Calculated properties

Crystal, Symmetry, Theory, Result
C18H14O2, P-1, r2SCAN+rVV10, "electrons per atom (filled shells, C 2p) 2.8; band centre from the valence band top (filled shells, C 2p) -5.01 eV; electrons per atom (filled shells, H 1s) 0.7; band centre from the valence band top (filled shells, H 1s) -5.90 eV; electrons per atom (filled shells, O 2p) 4.6; band centre from the valence band top (filled shells, O 2p) -4.56 eV"
In4CuSc5, P4/mmm, r2SCAN, "electrons per atom (filled shells, Sc 3d) 1.9; band centre from the Fermi level (filled shells, Sc 3d) -1.64 eV; electrons per atom (filled shells, Cu 3d) 9.7; band centre from the Fermi level (filled shells, Cu 3d) -3.49 eV; electrons per atom (filled shells, In 5s) 1.2; band centre from the Fermi level (filled shells, In 5s) -5.95 eV"
Al8Fe2La, Pbam, r2SCAN, "electrons per atom (filled shells, La 5d) 2.5; band centre from the Fermi level (filled shells, La 5d) -2.73 eV; electrons per atom (filled shells, La 4f) 0.2; band centre from the Fermi level (filled shells, La 4f) -1.19 eV; electrons per atom (filled shells, Fe 3d) 7.1; band centre from the Fermi level (filled shells, Fe 3d) -1.99 eV"
Hf4C3P, R-3m, r2SCAN, "electrons per atom (filled shells, Hf 5d) 2.8; electrons per atom (filled shells, C 2p) 3.4; band centre from the Fermi level (filled shells, C 2p) -3.43 eV; electrons per atom (filled shells, P 3p) 3.8; band centre from the Fermi level (filled shells, P 3p) -3.74 eV"
Pr4B4O11F2, C2/c, r2SCAN, "electrons per atom (filled shells, Pr 5d) 1.1; band centre from the valence band top (filled shells, Pr 5d) -2.92 eV; electrons per atom (filled shells, B 2p) 1.0; band centre from the valence band top (filled shells, B 2p) -4.68 eV; electrons per atom (filled shells, O 2p) 4.9; band centre from the valence band top (filled shells, O 2p) -2.50 eV"
Zr5Ge2Bi2, Cmce, r2SCAN, "electrons per atom (filled shells, Bi 6s) 1.6; band centre from the Fermi level (filled shells, Bi 6s) -11.63 eV; electrons per atom (filled shells, Bi 6p) 3.6; band centre from the Fermi level (filled shells, Bi 6p) -3.26 eV"
Cs5SbS4F2, Amm2, r2SCAN+rVV10, "electrons per atom (filled shells, S 3p) 4.9; band centre from the valence band top (filled shells, S 3p) -0.95 eV; electrons per atom (filled shells, F 2p) 5.9; band centre from the valence band top (filled shells, F 2p) -2.29 eV"
AuRhZr2, Amm2, r2SCAN, "electrons per atom (filled shells, Zr 4d) 3.0; band centre from the Fermi level (filled shells, Zr 4d) -2.42 eV; electrons per atom (filled shells, Rh 4d) 8.3; band centre from the Fermi level (filled shells, Rh 4d) -2.89 eV; electrons per atom (filled shells, Au 5d) 9.4; band centre from the Fermi level (filled shells, Au 5d) -5.91 eV"
ThTlRbBr6, P-31c, r2SCAN+rVV10, "electrons per atom (filled shells, Rb 4p) 6.0; band centre from the valence band top (filled shells, Rb 4p) -9.36 eV; electrons per atom (filled shells, Tl 6s) 2.0; band centre from the valence band top (filled shells, Tl 6s) -3.29 eV; electrons per atom (filled shells, Tl 6p) 0.7; electrons per atom (filled shells, Th 6d) 2.1"
Ca2Sb, I4/mmm, r2SCAN+rVV10, "electrons per atom (filled shells, Sb 5s) 1.8; band centre from the valence band top (filled shells, Sb 5s) -9.16 eV; electrons per atom (filled shells, Sb 5p) 5.0; band centre from the valence band top (filled shells, Sb 5p) -2.29 eV"
LiAlI4O12, P-1, r2SCAN+rVV10, "electrons per atom (filled shells, Al 3p) 0.7; band centre from the valence band top (filled shells, Al 3p) -4.89 eV; electrons per atom (filled shells, I 5p) 2.2; band centre from the valence band top (filled shells, I 5p) -5.18 eV; electrons per atom (filled shells, O 2p) 5.0; band centre from the valence band top (filled shells, O 2p) -2.47 eV"
Zn3PtIrRhY3, P-6, r2SCAN, "electrons per atom (filled shells, Pt 5d) 9.1; band centre from the Fermi level (filled shells, Pt 5d) -3.56 eV; electrons per atom (filled shells, Zn 3d) 10; band centre from the Fermi level (filled shells, Zn 3d) -7.27 eV"
NaCs2SbF6, R-3m, r2SCAN, "electrons per atom (filled shells, Cs 5p) 5.9; band centre from the valence band top (filled shells, Cs 5p) -7.23 eV; electrons per atom (filled shells, Sb 5s) 1.8; band centre from the valence band top (filled shells, Sb 5s) -5.63 eV; electrons per atom (filled shells, Sb 5p) 1.1; band centre from the valence band top (filled shells, Sb 5p) -5.17 eV"
VCuGa, I4mm, r2SCAN, "electrons per atom (filled shells, Ga 4p) 2.5; band centre from the Fermi level (filled shells, Ga 4p) -4.14 eV"
Bi2CdBaKCs, Pmc21, r2SCAN+rVV10, "electrons per atom (filled shells, Cd 4d) 10; band centre from the Fermi level (filled shells, Cd 4d) -8.69 eV; electrons per atom (filled shells, Bi 6s) 1.8; band centre from the Fermi level (filled shells, Bi 6s) -9.99 eV; electrons per atom (filled shells, Bi 6p) 4.7; band centre from the Fermi level (filled shells, Bi 6p) -1.20 eV"
Au6Mn, P4/mmm, r2SCAN, "electrons per atom (filled shells, Mn 3d) 5.4; band centre from the Fermi level (filled shells, Mn 3d) -3.62 eV; electrons per atom (filled shells, Au 5d) 9.7; band centre from the Fermi level (filled shells, Au 5d) -4.35 eV"
In5CoPr, P4/mmm, r2SCAN, "electrons per atom (filled shells, In 5p) 1.9; band centre from the Fermi level (filled shells, In 5p) -3.15 eV"
RuAsTe, P21, r2SCAN, "electrons per atom (filled shells, Te 5s) 1.7; band centre from the valence band top (filled shells, Te 5s) -11.82 eV; electrons per atom (filled shells, Te 5p) 3.9; band centre from the valence band top (filled shells, Te 5p) -3.74 eV"
Hf4CuInC2, P-6m2, r2SCAN, "electrons per atom (filled shells, In 5p) 2.3; band centre from the Fermi level (filled shells, In 5p) -2.67 eV; electrons per atom (filled shells, C 2p) 3.3; band centre from the Fermi level (filled shells, C 2p) -3.61 eV"
Bi5Mg7, C2/m, r2SCAN+rVV10, "electrons per atom (filled shells, Bi 6s) 1.9; band centre from the Fermi level (filled shells, Bi 6s) -10.91 eV; electrons per atom (filled shells, Bi 6p) 4.8; band centre from the Fermi level (filled shells, Bi 6p) -2.38 eV"
C10H12CdCl2CuN4O7, P-1, r2SCAN+rVV10, "electrons per atom (filled shells, Cu 3d) 9.2; band centre from the valence band top (filled shells, Cu 3d) -2.08 eV; electrons per atom (filled shells, Cd 4d) 10; band centre from the valence band top (filled shells, Cd 4d) -6.59 eV; electrons per atom (filled shells, C 2p) 2.2; band centre from the valence band top (filled shells, C 2p) -5.63 eV"
HgCu2GeTe3S, Cm, r2SCAN+rVV10, "electrons per atom (filled shells, Ge 4p) 2.4; electrons per atom (filled shells, Te 5s) 1.8; band centre from the Fermi level (filled shells, Te 5s) -11.82 eV; electrons per atom (filled shells, Te 5p) 4.5; band centre from the Fermi level (filled shells, Te 5p) -3.30 eV; electrons per atom (filled shells, S 3p) 4.8"
ZnSrTeO5, C2/c, r2SCAN, "electrons per atom (filled shells, Zn 3d) 9.9; band centre from the valence band top (filled shells, Zn 3d) -4.07 eV; electrons per atom (filled shells, Te 5s) 0.7; band centre from the valence band top (filled shells, Te 5s) -9.59 eV; electrons per atom (filled shells, Te 5p) 1.2; band centre from the valence band top (filled shells, Te 5p) -5.42 eV"
KCsSeS, P3m1, r2SCAN+rVV10, "electrons per atom (filled shells, S 3p) 4.9; band centre from the valence band top (filled shells, S 3p) -1.83 eV"